Simulation summary

Formula & Symmetry & Functional & Volume [Å³/atom] \\
\hline
Sn2GeSi5 & P3m1 & r2SCAN & 23.5 \\
GeSn7 & P-43m & PET-OMat-S (machine-learned potential) & 35.1 \\
Sr$_2$HfZrO$_6$ & I4/m & MACE-MPA-0 (machine-learned potential) & 14.2 \\
Hf$_2$Nb$_2$TiC$_5$ & R3m & SevenNet-l3i5 (machine-learned potential) & 11.6 \\